Calculated properties

At the r2SCAN with half a core hole level, the mean spectrum of 8 random O atoms in amorphous In-Zn-O with In:Zn = 1:2 (defect-free, quenched sample 2, 1 eV broadening, energy scale calibrated to ZnO's measured peak) (remark: such values missed their lab check; a learned potential made the glass) shows an O K-edge absorption onset at a cross section of 0.25 Mb of 531.64 eV, an absorption-weighted mean photon energy ⟨E⟩ at the O K edge from 528 to 548 eV of 538.56 eV, an O K-edge XAS peak position (1st of 2 peaks) of 534.0 eV and an E_peak (O K-edge XAS, 2nd of 2 peaks) of 537.3 eV.

At the LAK with a full core hole on r2SCAN geometries level, an O atom (neighbours Ga at 1.89 Å (which has 4 O), Ga at 2.02 Å (5 O), In at 2.19 Å (7 O), In at 2.23 Å (6 O)) in amorphous In-Ga-O with In:Ga = 2:1 (defect-free, quenched sample 2, 1 eV broadening, energy scale calibrated to ZnO's measured peak) (remark: such values missed their lab check; a learned potential made the glass) shows an O K-edge absorption onset at a cross section of 0.25 Mb of 532.31 eV, an absorption-weighted mean photon energy ⟨E⟩ at the O K edge from 528 to 548 eV of 538.82 eV, an O K-edge XAS peak position (1st of 4 peaks) of 534.5 eV, an E_peak (O K-edge XAS, 2nd of 4 peaks) of 538.5 eV, an O K-edge photoabsorption peak location (no. 3 of 4) of 541.5 eV and a position of the 4th of 4 absorption peaks at the O K edge of 545.8 eV.

At the r2SCAN with a full core hole level, an O atom (neighbours Ga at 1.91 Å (which has 4 O), Ga at 1.97 Å (4 O), Ga at 2.09 Å (5 O), Zn at 2.25 Å (4 O); 2.0 Å from the defect) at an O vacancy (charge +2; the missing O was bonded to 2 Ga and 1 Zn; nearest metals Zn at 1.9 Å, Ga at 1.9 Å, Ga at 3.0 Å, Zn at 3.3 Å and Ga at 3.5 Å) in amorphous Ga-Zn oxide (Ga:Zn = 2:1) (1 eV broadening, energy scale calibrated to ZnO's measured peak) (remark: such values missed their lab check; a learned potential made the glass) shows an O K-edge absorption onset at a cross section of 0.25 Mb of 532.24 eV, an absorption-weighted mean photon energy ⟨E⟩ at the O K edge from 528 to 548 eV of 538.52 eV, an O K-edge XAS peak position (1st of 2 peaks) of 534.2 eV and an E_peak (O K-edge XAS, 2nd of 2 peaks) of 537.8 eV.

According to LAK with a full core hole on r2SCAN geometries, a hydroxyl's O at interstitial H (charge +1) in InGaZnO4 (amorphous, low density, 5.24 g/cm³) (remark: such values missed their lab check; a learned potential made the glass; some sites aren't minima in HSE06; some sites include a lasting rearrangement of the glass) has an O K-edge absorption onset averaged over the 6 sites bonded to 2 In and 1 Zn (0.25 Mb threshold, 1 eV broadening, calibrated to the measured ZnO peak) of 533.32 eV, an O K-edge absorption onset averaged over the 5 sites bonded to 1 In and 1 Ga (0.25 Mb threshold, 1 eV broadening, calibrated to the measured ZnO peak) of 533.35 eV, an arithmetic mean of the oxygen K-edge onsets of the 3 sites with bonds to 1 indium, 1 gallium and 1 zinc atoms (defined at 0.25 Mb, 1 eV spectral broadening, energy axis calibrated with the measured ZnO peak) of 533.76 eV, a site-averaged O K-edge XANES onset energy (3 sites with 3 Zn nearest neighbors, 0.25 Mb cross-section criterion, 1 eV broadening, energy scale aligned with the measured ZnO peak) of 533.38 eV and a mean O K-edge centroid energy for 36 sites (528–548 eV window, 1 eV broadening, calibrated against the experimental ZnO peak) of 539.25 eV.

At the r2SCAN with half a core hole level, an O atom (neighbours Ga at 1.83 Å (which has 4 O), Zn at 1.98 Å (5 O), In at 2.14 Å (6 O), Zn at 2.35 Å (5 O)) in In-Ga-Zn oxide (amorphous, 5:1:6 metal atomic ratio) (defect-free, quenched sample 5, 1 eV broadening, energy scale calibrated to ZnO's measured peak) (remark: such values missed their lab check; a learned potential made the glass) shows an O K-edge absorption onset at a cross section of 0.25 Mb of 531.99 eV, an absorption-weighted mean photon energy ⟨E⟩ at the O K edge from 528 to 548 eV of 538.83 eV, an O K-edge XAS peak position (1st of 2 peaks) of 535.5 eV and an E_peak (O K-edge XAS, 2nd of 2 peaks) of 538.0 eV.

According to r2SCAN with a full core hole, an O atom (neighbours Ga at 1.85 Å (which has 4 O), Zn at 1.87 Å (4 O), In at 2.21 Å (5 O)) in In-Ga-Zn oxide (amorphous, 2:1:3 metal atomic ratio) (defect-free, quenched sample 1, 1 eV broadening, energy scale calibrated to ZnO's measured peak) (remark: such values missed their lab check; a learned potential made the glass) has an O K-edge absorption onset at a cross section of 0.25 Mb of 531.71 eV, an absorption-weighted mean photon energy ⟨E⟩ at the O K edge from 528 to 548 eV of 538.64 eV, an O K-edge XAS peak position (1st of 2 peaks) of 533.4 eV and an E_peak (O K-edge XAS, 2nd of 2 peaks) of 537.3 eV.

According to r2SCAN with a full core hole, an O atom (of a hydroxyl; neighbours In at 2.24 Å (which has 6 O), In at 2.28 Å (5 O), In at 2.33 Å (6 O); H at 1.004 Å; 1.0 Å from the defect) at interstitial H (charge +1; as a hydroxyl; nearest metals In at 2.6 Å, In at 2.6 Å, In at 2.6 Å, In at 2.8 Å and In at 3.2 Å) in amorphous In-Ga-O with In:Ga = 3:1 (1 eV broadening, energy scale calibrated to ZnO's measured peak) (remark: such values missed their lab check; a learned potential made the glass; includes a lasting rearrangement of the glass) has an O K-edge absorption onset at a cross section of 0.25 Mb of 532.89 eV, an absorption-weighted mean photon energy ⟨E⟩ at the O K edge from 528 to 548 eV of 539.33 eV, an O K-edge XAS peak position (1st of 2 peaks) of 534.1 eV and an E_peak (O K-edge XAS, 2nd of 2 peaks) of 539.5 eV.

According to LAK with a full core hole on r2SCAN geometries, an O atom (neighbours Ga at 1.82 Å (which has 4 O), Zn at 1.94 Å (4 O), Zn at 1.96 Å (4 O)) in amorphous Ga-Zn-O with Ga:Zn = 1:2 (defect-free, quenched sample 4, 1 eV broadening, energy scale calibrated to ZnO's measured peak) (remark: such values missed their lab check; a learned potential made the glass) has an O K-edge absorption onset at a cross section of 0.25 Mb of 531.80 eV, an absorption-weighted mean photon energy ⟨E⟩ at the O K edge from 528 to 548 eV of 538.59 eV, an O K-edge XAS peak position (1st of 3 peaks) of 534.0 eV, an E_peak (O K-edge XAS, 2nd of 3 peaks) of 538.8 eV and an O K-edge photoabsorption peak location (no. 3 of 3) of 541.9 eV.

According to r2SCAN with half a core hole, an O atom (neighbours Ga at 1.80 Å (which has 4 O), Ga at 1.89 Å (3 O), Zn at 1.94 Å (4 O); 3.0 Å from the defect) at an O vacancy (charge 0; the missing O was bonded to 1 In, 1 Ga and 1 Zn; nearest metals Zn at 1.5 Å, Ga at 1.7 Å, In at 2.5 Å, In at 3.1 Å and Ga at 3.4 Å) in amorphous In-Ga-Zn oxide (In:Ga:Zn = 3:2:1) (1 eV broadening, energy scale calibrated to ZnO's measured peak) (remark: such values missed their lab check; a learned potential made the glass) has an O K-edge absorption onset at a cross section of 0.25 Mb of 532.40 eV, an absorption-weighted mean photon energy ⟨E⟩ at the O K edge from 528 to 548 eV of 539.35 eV and an energy of the sole O K-edge XANES peak of 537.9 eV.

According to r2SCAN with half a core hole, an O atom (neighbours Zn at 1.92 Å (which has 4 O), Zn at 1.92 Å (4 O), Zn at 1.96 Å (4 O), In at 2.15 Å (6 O); 2.64 Å from the defect) at an O vacancy (charge +2; the missing O was bonded to 1 Ga and 2 Zn; nearest metals Zn at 2.3 Å, Zn at 2.4 Å, Ga at 2.5 Å, Zn at 2.9 Å and Ga at 3.0 Å) in In-Ga-Zn oxide (amorphous, 1:3:6 metal atomic ratio) (1 eV broadening, energy scale calibrated to ZnO's measured peak) (remark: such values missed their lab check; a learned potential made the glass) has an O K-edge absorption onset at a cross section of 0.25 Mb of 531.99 eV, an absorption-weighted mean photon energy ⟨E⟩ at the O K edge from 528 to 548 eV of 539.03 eV, an O K-edge XAS peak position (1st of 3 peaks) of 533.3 eV, an E_peak (O K-edge XAS, 2nd of 3 peaks) of 537.3 eV and an O K-edge photoabsorption peak location (no. 3 of 3) of 539.1 eV.

At the LAK with a full core hole on r2SCAN geometries level, an O atom (neighbours Zn at 1.96 Å (which has 4 O), Zn at 2.01 Å (4 O), Zn at 2.03 Å (4 O), In at 2.14 Å (5 O)) in amorphous In-Zn-O with In:Zn = 1:3 (defect-free, quenched sample 7, 1 eV broadening, energy scale calibrated to ZnO's measured peak) (remark: such values missed their lab check; a learned potential made the glass) shows an O K-edge absorption onset at a cross section of 0.25 Mb of 531.97 eV, an absorption-weighted mean photon energy ⟨E⟩ at the O K edge from 528 to 548 eV of 538.51 eV, an O K-edge XAS peak position (1st of 3 peaks) of 534.5 eV, an E_peak (O K-edge XAS, 2nd of 3 peaks) of 536.7 eV and an O K-edge photoabsorption peak location (no. 3 of 3) of 545.8 eV.

According to r2SCAN with half a core hole, the mean spectrum of 8 random O atoms in amorphous In-Ga-Zn oxide (In:Ga:Zn = 1:4:1) (defect-free, quenched sample 1, 1 eV broadening, energy scale calibrated to ZnO's measured peak) (remark: such values missed their lab check; a learned potential made the glass) has an O K-edge absorption onset at a cross section of 0.25 Mb of 532.69 eV, an absorption-weighted mean photon energy ⟨E⟩ at the O K edge from 528 to 548 eV of 539.05 eV, an O K-edge XAS peak position (1st of 2 peaks) of 536.1 eV and an E_peak (O K-edge XAS, 2nd of 2 peaks) of 537.6 eV.